When the initial uptake of HfCl4 with no inhibitor on bare tetragonal W2N(001), of the β-Mo2N type versus amorphous SiO2 with 4.1 OH per nm² (precursor at 10 Pa) is calculated with transition-state theory on rev-vdW-DF2//r2SCAN+rVV10 (no better than guessing on published processes) (remark: this method missed its lab check on sticking probabilities; first steps on ideal surfaces, not a film's selectivity; one patch of a glass that a learned potential made; the slab has a lower form; this approach missed its lab check on selectivity; uptake on W2N(001) may be too high), the base-10 logarithm of the W2N(001)-to-SiO2 uptake rate ratio at 150 °C is 0.1, the base-10 logarithm of the W2N(001)-to-SiO2 uptake rate ratio at 250 °C is 0.4 and the base-10 logarithm of the W2N(001)-to-SiO2 uptake rate ratio at 350 °C is 1.0.